Formula, System, Theory, Remark, ω_harm [cm^-1]
amorphous SiO2 with 4.1 OH/nm², "band of the Si-O stretch of OH bonded to Si (mixed with the motion of the slab's own bonds; the lower in wavenumber of 2 such; one mode per cell) at the reacting site before the step O-H* + O-SiH3* → (O)2SiH2* + H2 (earlier: SiH3(NiPr2) binds at O-H and loses NiPr2 as HNiPr2), 1.5 nm² cell", PBEsol, "such values missed their lab check in r2SCAN+rVV10; one small patch, and a learned potential made the glass", 908